{"formula": "diamond-cubic Ge", "sg": "Fd-3m", "case": "S on Ge's site next to a vacancy of Ge, at the measured lattice, charge +1, spin 1/2, about Cs symmetry, nucleus: Ge with 3 Ge at 2.47 to 2.54 Å, 3.52 Å from the atom with the most spin, mean of 2 alike", "xc": "r2SCAN on HSE06 geometries", "remark": "probably depends on the cell's size; sensitive to the k-mesh; the isotropic part lacks core polarization", "⁷³Ge isotropic HF parameter a [MHz]": -36.3, "⁷³Ge axial hyperfine parameter b (defined by A∥ = a + 2b) [MHz]": -1.93}
{"formula": "alpha-quartz GeO2", "sg": "P3121", "case": "N on O's site next to N on O's site, charge +1, spin 1/2, about C1 symmetry, nucleus: Ge with 3 O at 1.71 to 1.74 Å and 1 N at 1.92 Å, 2.72 Å from the atom with the most spin", "xc": "HSE06 hybrid DFT", "remark": "the isotropic part lacks core polarization", "⁷³Ge isotropic HF parameter a [MHz]": 7.27, "⁷³Ge axial hyperfine parameter b (defined by A∥ = a + 2b) [MHz]": 0.39}
{"formula": "C-type O3Y2", "case": "Ge_Y–Ge_Y complex, charge +1, spin 1/2, on the Y site with 6 O at a mean 2.28 Å and the Y site with 6 O at a mean 2.28 Å, about C1 symmetry, nucleus: Ge with 3 O at 1.82 to 1.89 Å, part of the defect and with the most spin", "xc": "HSE06 hybrid DFT", "remark": "this charge is never the stable one; the isotropic part lacks core polarization", "⁷³Ge isotropic HF parameter a [MHz]": -797, "⁷³Ge axial hyperfine parameter b (defined by A∥ = a + 2b) [MHz]": -16.9}
{"formula": "alpha-Al2O3", "sg": "R-3c", "case": "Ca on Al's site next to Ge on Al's site, charge +2, spin 1, about C1 symmetry, nucleus: Ge with 6 O at 1.87 to 1.93 Å, part of the defect, 5.3 Å from the atom with the most spin", "xc": "DD-PBE0 on HSE06 geometries", "remark": "the isotropic part lacks core polarization", "⁷³Ge isotropic HF parameter a [MHz]": 0.10, "⁷³Ge axial hyperfine parameter b (defined by A∥ = a + 2b) [MHz]": -0.02}